First-principles data

IrO2 [P42/mnm, No. 136], Na interstitial (Na_i) | r2SCAN | Bader charge on Na: 0.83 e | atomic magnetic moment of sodium: 0 μB | relaxation volume ΔV_rel: 7.8 Å³ | shortest sodium-oxygen distance: 1.99 angstrom | shortest sodium-iridium distance: 2.40 angstrom
single interstitial Na atom in a-Ir45Ta55, optimized from starting points in the largest free-volume pockets, avg. over sites | r2SCAN (remark: a learned potential made the glass) | Bader charge of Na at the saddle point of the lowest-barrier hop: 0.72 e | atomic volume of Na from Bader analysis, saddle point of the easiest hop: 6.9 Å³ | magnetic moment of Na at the saddle point of the lowest-barrier hop: 0 μB | nearest-neighbor distance of Na at the saddle point of the lowest-barrier hop: 2.59 angstrom
Al3Ni2 [P-3m1, No. 164], vacancy-assisted Na migration, on the Al sublattice, in a pair with one Al vacancy | r2SCAN | Bader charge on Na at the saddle point: 0.73 e | transition-state sodium magnetic moment: 0 μB | defect relaxation volume in the saddle-point configuration: 5.0 Å³ | shortest Na-Ni interatomic distance at the saddle point: 2.51 angstrom | shortest Na-Al interatomic distance at the saddle point: 2.76 angstrom